Crystal, Case, Theory, Remark, ¹⁷O isotropic hyperfine coupling constant [MHz], Anisotropic ¹⁷O hyperfine coupling constant b (A∥ = a + 2b) [MHz], ¹⁷O NQCC [MHz], Nuclear quadrupole coupling asymmetry η, Voronoi spin population of the atom [electrons], Site-projected net spin of s character (PAW sphere) [electrons]
monoclinic ZrO2, "Tc atom occupying a Zr lattice site, charge -3, spin 1, about C1 symmetry, nucleus: O with 3 Zr at 2.06 to 2.14 Å, 3.06 Å from the atom with the most spin", HSE, this charge is never the stable one; the ground state is unsure, -2.58, -0.66, 1.18, 0.51, 0.011, 0.001